Simulation summary

adsorbate-free Rh (111) facet, Si atom (bonded to 4 Cl) of intact adsorbed SiCl4, coverage 1.01 per nm²; r2SCAN ΔSCF on r2SCAN+rVV10 geometries (remark: its lab check passed, but had no case like this; at best metastable, as a reacted form is lower); Si 2p3/2 core-electron binding energy (CEBE) from E_F on a scale anchored to one measured line: 103.49 eV
hydroxylated rutile SnO2(110), with 4.7 terminal OH and 4.7 bridging OH per nm², Si atom (in C3H9Si; bonded to 3 C, and to O of the surface) of the adsorbed product of the step O-H* + SiMe3(NMe2) → O-SiMe3* + HNMe2, coverage 0.78 per nm²; HSE06 ΔSCF on r2SCAN+rVV10 geometries (remark: its lab check passed, but had no case like this; the product may have lower forms); Si 2p3/2 XPS binding energy referred to the vacuum level of the surface before adsorption and calibrated to a single measured peak: 105.53 eV